DFT results

Within r2SCAN+rVV10, Rh(001) in contact with HfO2(210) (polar orthorhombic hafnia structure) is found to have a metal–substrate distance of 1.67 Å.

V(110) in contact with Hf-terminated SrHfO3(101) (orthorhombic perovskite structure) was studied in r2SCAN+rVV10, where its metal–substrate distance equals 1.54 Å.

Re(0001) in contact with SnO2-terminated BaSnO3(001) (cubic perovskite structure) was studied in r2SCAN+rVV10, where its metal–substrate distance equals 2.23 Å.

Within r2SCAN+rVV10, Cr(110) on HfO2(−111) (baddeleyite structure) is found to have a metal–substrate distance of 1.36 Å.